| crystal | space group | system | experimental value | method | remark | result |
|---|---|---|---|---|---|---|
| SrLaMnAlO6 | P63/mmc, No. 194 | - | - | HSE06 | - | calculated Eg (direct) 3.56 eV |
| 10H-ZnS | - | - | ZnS (cubic, F-43m): band gap = 3.68 eV (298 K) | HSE06 | - | calculated VBM–CBM gap 3.29 eV |
| Mg30HgZnSe32 | Pm-3m | - | - | HSE06 | - | bandgap calculated with spin–orbit coupling (SOC) 1.64 eV |
| antiperovskite Ca3PN | Pnma, No. 62 | (001) face | - | r²SCAN | - | specific surface energy 0.92 J/m2 |
| aluminum bromide AlBr | F-43m, No. 216 | - | - | r²SCAN | - | r2SCAN-calculated ε_inf 4.27 |
| zinc titanium sulfide Zn12TiS13 | R3, No. 146 | - | - | HSE06 | - | calculated VBM–CBM gap 1.62 eV |
| lead manganese oxide PbMnO4 | Pbcn, No. 60 | - | - | r2SCAN+U | - | shear elastic modulus 82 GPa; modulus of elasticity in tension 212 GPa |
| silver molybdenum telluride AgMo6Te6 | C2/m, No. 12 | - | - | r2SCAN+rVV10 | - | D_calc 7.38 g/cc; energy above the convex hull of competing phases -8 meV atom⁻¹; cohesive energy per atom 4.41 eV atom⁻¹; density of states at the Fermi level 0.28 per eV per atom |
| niobium oxide Nb4O5 | P42/nmc, No. 137 | - | - | HSE06 | - | calculated Eg (direct) 0.90 eV |
| CoRuOsAu2Al4 | Cmcm | - | - | r²SCAN | - | calculated VBM–CBM gap 0.00 eV |
| erbium molybdenum carbide ErMo15C8 | Cm, No. 8 | single erbium impurity atom | - | r²SCAN | - | dissolution energy of the dopant -0.47 eV; dopant solution energy at the solubility limit 0.79 eV; impurity relaxation volume Ω_rel 7.2 Å3 |
| CuMg24Cd7O31F | Cm, No. 8 | - | - | r2SCANh | - | calculated VBM–CBM gap 2.04 eV |
| barium lanthanum arsenide BaLa16As15 | Fm-3m, No. 225 | non-spin-polarized | - | r2SCAN+rVV10 | - | ΔEf -1.42 eV atom⁻¹ |
| Y4Ag3F18 | I-43m | - | - | r²SCAN | - | ΔEf -3.26 eV atom⁻¹ |
| Cd2TiGeO6 | P21/c, No. 14 | (211) face | - | r²SCAN | - | specific surface energy 0.99 J/m2 |
| TlHoO2 | R-3m | - | - | HSE06 | 4f levels left out | calculated VBM–CBM gap 2.19 eV |
| YMnBi2 intermetallic | P63/mmc, No. 194 | neutral V_Mn center | - | r²SCAN | - | change in total cell magnetization due to one vacancy -4.36 Bohr magnetons |
| HfTiO4 | I41/a | - | - | r²SCAN | - | mean atomic volume 10.6 A^3/atom |
| Ca2Sc2O5 | R-3m | - | - | r2SCAN+rVV10 | - | D_calc 3.81 g/cc; energy above the convex hull of competing phases 77 meV atom⁻¹; cohesive energy per atom 6.59 eV atom⁻¹ |
| Heusler Ru2ZrSn | - | - | - | HSE06 | - | calculated Eg (direct) 0.53 eV; bandgap calculated with spin–orbit coupling (SOC) 0.46 eV |
| Ba2Ag2NiO2Se2 | I4/mmm, No. 139 | - | - | r²SCAN | - | D_calc 6.88 g/cc; energy above the convex hull of competing phases 62 meV atom⁻¹; cohesive energy per atom 4.26 eV atom⁻¹ |
| ZnAl31As31Po | R3m | (01-12) surface | - | PBEsol | - | specific surface energy 0.78 J/m2 |
| Al3AsS3 | Pmn21, No. 31 | - | - | a search for surface states (r2SCAN+rVV10) | - | calculated combined extension of occupied and unoccupied surface states into the gap 0.01 eV; calculated extent of occupied surface states into the band gap 0.00 eV; calculated energy depth to which empty surface states extend into the bandgap 0.01 eV |
| rubidium copper arsenide Rb2CuAs | Cmcm, No. 63 | (100) face, slab: large | - | the study of adsorption in HSE06+D4 (starting from r2SCAN+rVV10's structures) | at this coverage | hydrogen adsorption energy E_ads at the HSE06-D4 level 0.34 eV |
| RuCu2Al2 intermetallic | I4/mmm, No. 139 | - | - | r²SCAN | - | shear elastic modulus 95 GPa; modulus of elasticity in tension 242 GPa |
| Sn3O4F4 | P-4m2 | - | - | r2SCAN+rVV10 | - | shear elastic modulus 50 GPa; modulus of elasticity in tension 127 GPa |
| iron nickel germanide Fe14Ni5Ge10 | Amm2, No. 38 | - | - | r²SCAN | the magnetic order is undecided | magnetic moment 0.54 μ_B/atom |
| lanthanum germanide La4Ge3 | I-43d, No. 220 | (332) face | - | r2SCAN+rVV10 | - | specific surface energy 1.20 J/m2 |
| (NH4)3CsSn4F12 | P1, No. 1 | - | - | r²SCAN | - | ΔEf -1.62 eV atom⁻¹ |
| HfZrCN | P4/mmm | interstitial H | - | r²SCAN | - | change in total magnetic moment of the cell on adding one H atom 0.00 Bohr magnetons |
| MnCoNiGa intermetallic | F-43m, No. 216 | - | - | r²SCAN | - | D_calc 8.51 g/cc; energy above the convex hull of competing phases -62 meV atom⁻¹; cohesive energy per atom 4.23 eV atom⁻¹; density of states at the Fermi level 0.24 per eV per atom |
| AlZr4N3 | P63/mmc | - | - | r²SCAN | - | magnetic moment 0.00 μ_B/atom |